Simulation summary

formula; space group; functional; valence-band separation Ev1 − Ev2 within the VBM spin channel [eV]
MgV2O4; P-1; r2SCAN+U; 0.13